DFT results

Compound; Symmetry; Method; Calculated minimum direct band gap [eV]
Ge2Te3; P-31m; HSE; 1.05